Formula	Space group	System	Functional	Remark	Result	lab value
anatase TiO2	I41/amd	-	SevenNet-0 (machine-learned potential)	-	B0 177 GPa	bulk modulus 183 GPa (anatase)
Ni3Zn	Pm-3m	-	PBEsol	-	mean density of states in a window of roughly ±0.2 eV centred on EF 1.038 states/eV per atom; DOS spin polarization near EF -40.33 %; largest single-site spin moment (m_max) 0.417 μ_B	-
1T-PtSe2	-	+1.5% shear strain between [1-100] and [0001]	PBE+D3(BJ)	-	mean density of states in a window of roughly ±0.2 eV centred on EF 0.246 states/eV per atom; energy relative to the unstrained structure 0.644 meV per atom; shear stress 0.675 GPa	-
MgZn2O3	Imm2	at 10 GPa	vdW-DF-cx	-	hole effective mass (harmonic mean over directions) 0.700 m₀	-
BiCl3	-	sheet	PBEsol	-	CBM depth below vacuum 4.33 eV	-
Hf5ZrN6	P2/m	-	LDA	doubtful: it includes the strain energy of another functional's geometry	ΔHf -2.41 eV atom⁻¹	-
Pd3Ag3Sn2	Pmm2	-	PET-MAD-S 1.6 (machine-learned potential)	-	B0 107 GPa	-
AlB3N2P2	P3m1	-1.2% biaxial strain in the (0001) plane	PBE+D3(BJ)	doubtful	energy relative to the unstrained structure 6.429 meV per atom	-
ScPb2NbO6	Amm2	-	PBE	-	volume 14.4 Å3/atom	-
TiSeTe	-	2D form	rSCAN	-	mean density of states in a window of roughly ±0.2 eV centred on EF 0.362 states/eV per atom	-
AuBe	Pm-3m	-	PBE	-	mean density of states in a window of roughly ±0.2 eV centred on EF 0.235 states/eV per atom; avg. Fermi velocity vF 13.19 10⁵ m/s	-
rock salt TiN	Fm-3m	-	LDA	-	ΔHf -2.19 eV atom⁻¹	formation enthalpy -336.4 kJ/mol (298 K)